DFT results

Q: What does r2SCAN+rVV10 give for β-Al2Te3 (P2_1/c)?
A: The single-crystal elastic constant C46 is 1.0 GPa.

Q: What does r2SCAN give for SrSc4Si5O17 (P2_1/m)?
A: The single-crystal elastic constant C11 is 229 GPa, the single-crystal elastic constant C12 is 87.6 GPa, the single-crystal elastic constant C13 is 97.9 GPa, the single-crystal elastic constant C22 is 204 GPa, the single-crystal elastic constant C23 is 83.7 GPa and the single-crystal elastic constant C33 is 273 GPa.